First-principles data

Crystal	Symmetry	System	Functional	Remark	Result
CoCu8	I4/mmm	(101) surface, 9.7 Å film	r2SCAN	-	work function 4.51 eV
TiMnSb	P4/nmm	-	PBEsol	-	ΔH_f -0.37 eV per atom
Cu2HgGeSe3Te	Cm	Sb incorporated on the Ge sublattice (Sb_Ge), 1 of 4 replaced	r2SCAN	-	mean density of states in a window of roughly ±0.4 eV centred on E_F 0.162 states/eV per atom
body-centered cubic Mo	-	substitutional Cd (Cd_Mo), 1 of 32 replaced	HISS	doubtful	mean density of states in a window of roughly ±0.4 eV centred on E_F 0.404 states/eV per atom